Simulation summary

crystal  symmetry  system  theory  BSE core-exciton binding energy of the first O K-edge peak [eV]  X-ray linear dichroism (XLD) at the oxygen K edge [Mb]
orthorhombic ZnBeO2  Pna2_1  element: O, site: O2  BSE on r²SCAN  -1.2  1.65